With r2SCAN, we obtain for the bcc Mo(110) / 11 atomic planes of Ta-terminated rock-salt TaN(111) / bcc Mo(110) junction (listed from the bottom up, matched at 6:5:6 surface cells, strained by up to 0.9%, each crystal's close-packed rows turned from the last one's by 19° then 19°) (remark: an idealized interface) an interlayer spacing between the lower Mo and the TaN of 2.39 Å, a nearest-neighbour Mo–N spacing (minimum) between the underlying Mo and the TaN of 3.75 Å and a nearest-neighbour Mo–Ta spacing (minimum) between the underlying Mo and the TaN of 2.63 Å. Calculations on the fcc Al(111) / C54 TiSi2(001) junction (listed from the bottom up, matched at 3:1 surface cells, strained by up to 1.5%, close-packed rows parallel, with a the shortest axis and c the longest) with r2SCAN (remark: an idealized interface) yield a d_int between the lower Al and the upper TiSi2 of 2.19 Å, a nearest-neighbour Al–Si distance from the lower Al to the upper TiSi2 of 2.67 Å and a nearest-neighbour Al–Ti distance from the lower Al to the upper TiSi2 of 2.75 Å. Calculations on the bcc Mo(110) / W-terminated W5Si3-type W5Si3(110) junction (stacking from bottom to top, 18:4 coincidence cell, strain ≤ 2.3%, close-packed rows rotated by 7° from one crystal to the next) with r2SCAN (remark: an idealized interface) yield a d_int between the lower Mo and the upper W5Si3 of 2.42 Å, a nearest-neighbour Mo–Si distance from the lower Mo to the upper W5Si3 of 2.60 Å and a nearest-neighbour Mo–W distance from the lower Mo to the upper W5Si3 of 2.41 Å. Calculations on the rock-salt TaC(001) / hcp Ru(0001) junction (stacking from bottom to top, 3:5 coincidence cell, strain ≤ 2.5%, close-packed rows rotated by 14° from one crystal to the next) with r2SCAN (remark: an idealized interface) yield an interlayer spacing (between the lower TaC and the upper Ru) of 2.21 Å, a smallest nearest-neighbour C–Ru separation between the lower TaC and upper ruthenium crystals of 2.13 Å and a smallest nearest-neighbour Ta–Ru separation between the lower TaC and upper ruthenium crystals of 2.55 Å. With r2SCAN, we obtain for the fcc Cu(111)/hcp Ti(0001)/fcc Cu(111) junction with 4 atomic layers of Ti (stacking sequence from the bottom, 4:3:4 surface-cell match, coherency strain at most 0.4%, relative azimuthal rotation of close-packed rows between neighbours 30° then 30°, twin relationship between the leads) (remark: an idealized interface) an interlayer spacing at the bottom Cu/Ti interface of 2.27 Å and a shortest Cu–Ti distance across the interface between the lower Cu and the Ti layer of 2.49 Å. Calculations on the fcc Rh(111) / 7 atomic planes of bcc W(110) / fcc Rh(111) junction (listed from the bottom up, matched at 6:5:6 surface cells, strained by up to 2.6%, each crystal's close-packed rows turned from the last one's by 19° then 19°, the two leads twinned) with r2SCAN (remark: an idealized interface) yield an interface distance d_int between W and the top Rh of 2.24 Å and a shortest interatomic distance between the W layer and the Rh above it of 2.44 Å. Calculations on the Al-terminated θ-CuAl2(110) / 6 atomic planes of rock-salt TiN(001) / Al-terminated θ-CuAl2(110) junction (bottom-to-top order, 5:12:5 commensurate interface supercell (surface cells per layer), max. strain 2.8%, layer-to-layer twist of close-packed rows 16°, then 16°) with r2SCAN (remark: an idealized interface; a lower structure may exist) yield a perpendicular distance from the topmost atomic plane of TiN to the first atomic plane of the CuAl2 above of 2.19 Å, a minimum N–Al separation across the TiN/upper CuAl2 interface of 1.86 Å, a minimum N–Cu separation across the TiN/upper CuAl2 interface of 1.95 Å, a minimum Ti–Al separation across the TiN/upper CuAl2 interface of 2.73 Å and a minimum Ti–Cu separation across the TiN/upper CuAl2 interface of 2.67 Å. Calculations on the contact between (111)-oriented fcc Ir and (110)-oriented CsCl-type NiAl (listed bottom to top, 13:7 surface-cell match, strain ≤ 1.4%, close-packed rows parallel) with r2SCAN (remark: an idealized interface) yield a d_int between the lower Ir and the upper NiAl of 2.16 Å, a nearest-neighbour Ir–Al distance from the lower Ir to the upper NiAl of 2.49 Å and a nearest-neighbour Ir–Ni distance from the lower Ir to the upper NiAl of 2.54 Å.